{"compound": "Au2RhSc", "space_group": "I-4m2, #119", "method": "PET-OMat-S (machine-learned potential)", "shear modulus (Hill average) [GPa]": 52.35, "Young's modulus (Hill average) [GPa]": 140.0, "elastic constant C11 [GPa]": 186.3, "elastic constant C12 [GPa]": 125.4, "elastic constant C13 [GPa]": 117.7, "elastic constant C33 [GPa]": 197.3}
{"compound": "Th3P4-type La3Se4", "system": "I substituting for Se, site fraction 1/16", "method": "r2SCAN+SOC", "remark": "doubtful: it includes the strain energy of another functional's geometry", "substitution energy [eV]": 1.96}
{"compound": "Ti3V2Al", "space_group": "Cmmm", "method": "GGA-PBEsol", "density of states within about 0.4 eV of the Fermi level [states/eV per atom]": 1.545, "shear modulus (Hill average) [GPa]": 35.89, "Young's modulus (Hill average) [GPa]": 98.96, "highest zone-centre vibration of the computed cell [cm⁻¹]": 349.2, "Poisson's ratio (Hill average)": 0.379, "longitudinal speed of sound in a polycrystal [km/s]": 6.056}
{"compound": "CrV5(100) surface", "space_group": "Cmmm, #65", "system": "thickness t = 6.2 Å", "method": "r²SCAN", "work function [eV]": 4.80}
{"compound": "In3Ir2TiZr2", "space_group": "Amm2, #38", "system": "Ta substituting for Zr, site fraction 1/6", "method": "optB88-vdW", "remark": "doubtful: it includes the strain energy of another functional's geometry", "substitution energy [eV]": 1.26}
{"compound": "BaGa2Pt2", "space_group": "I4/mmm, #139", "system": "La substituting for Ba, site fraction 1/5", "method": "r2SCAN+SOC", "remark": "doubtful: it includes the strain energy of another functional's geometry", "substitution energy [eV]": -0.86}
{"compound": "Ge2SiTi5", "space_group": "Fmmm, #69", "system": "neutral Si-on-Ti antisite (11-fold site), 32-atom cell, μ_i = μ_i(pure element)", "method": "GGA-PBEsol", "formation energy [eV]": 1.28}
{"compound": "Cl4HgK2(010) surface", "space_group": "C2/m, #12", "system": "thickness t = 6.2 Å", "method": "r²SCAN", "calculated band gap [eV]": 2.57}